First-principles data

Task: estimate the r²SCAN result for monoclinic Ba4SiGe3 (Cm, no. 8) (+1.6% uniaxial strain along [010]).
Answer: density of states within about 0.2 eV of the Fermi level 0.273 states/eV per atom, energy relative to the unstrained cell 1.384 meV/atom and uniaxial stress, positive in tension 0.846 GPa

Q: What does HSEsol give for Ca2Ir3Si (R-3m)?
A: The density of states within about 0.2 eV of the Fermi level is 0.406 states/eV per atom.

Q: What does GGA-PBEsol give for monoclinic Ag4Au4Al (Cm, no. 8) (+1% biaxial strain in the (001) plane)?
A: The density of states within about 0.2 eV of the Fermi level is 0.302 states/eV per atom, the energy relative to the unstrained cell is 0.885 meV/atom and the mean in-plane stress, positive in tension is 0.805 GPa.

Task: estimate the vdW-DF-cx result for tetragonal Au5Zn4Pb (P4/mmm, no. 123).
Answer: density of states within about 0.2 eV of the Fermi level 0.268 states/eV per atom